Formula & System & Functional & Remark & Result \\
\hline
Y atom inserted into amorphous W$_{39}$Si$_{23}$N$_{38}$ & largest-void insertion with ionic relaxation, mean of the per-site values & DFT (r2SCAN) & this method missed its lab check; a learned potential made the glass; an estimate, as the glass settled further at some sites; a lower path may be missing; the glass settled further at some sites; single hops understate the barrier to diffusion & solution energy at the easiest hop's saddle (against bulk Y) 0.29 eV \\
Hf atom inserted into amorphous TiN & largest-void insertion with ionic relaxation, mean of the per-site values & RPBE on r2SCAN geometries & the same calculation in r2SCAN missed its lab check; a learned potential made the glass; an estimate, as the glass settled further at some sites; single hops understate the barrier to diffusion & solution energy at the easiest hop's saddle (against bulk Hf) 0.80 eV \\